Calculated properties

According to HSE06, Ni$_2$ZnO$_4$ [I4$_1$/a] has a high-frequency dielectric constant of 6.17, an index of refraction of 2.48, a birefringence δ of 0.108, a normal-incidence reflectivity from ε$_∞$ of 0.181 and an electronic polarizability of 10.4 Å³ per formula unit. According to r2SCAN+rVV10, ZnHgTe$_2$ [Pmn2$_1$] (T = 300 K) has a phonon thermal conductivity (κ$_{ph}$) of 1.0 W m⁻¹ K⁻¹, an isotopically pure lattice thermal conductivity of 1.0 W m⁻¹ K⁻¹, a lattice thermal conductivity at a grain size of 100 nm of 0.84 W m⁻¹ K⁻¹, a lattice contribution to the thermal diffusivity of 0.79 mm²/s, a constant-volume heat capacity of 1.29 MJ/(m³ K) and a C$_v$-weighted anharmonic phonon linewidth as % of frequency of 4.3.